Simulation summary

a regular As-As bond with added H near the interface of Al2O3 on As-terminated In0.5Ga0.5As(001) (1.2 Å into the In0.5Ga0.5As from interface 1, the upper As-terminated (001) face of In0.5Ga0.5As against Al2O3) was studied in TASK (remark: one site in one model; one charge is only metastable; includes a wider rearrangement of the stack; the same calculation in HSE06 missed its lab check), where its Fermi level position above the In0.5Ga0.5As VBM where the stable charge state changes between +2 and +1 equals -1.16 eV.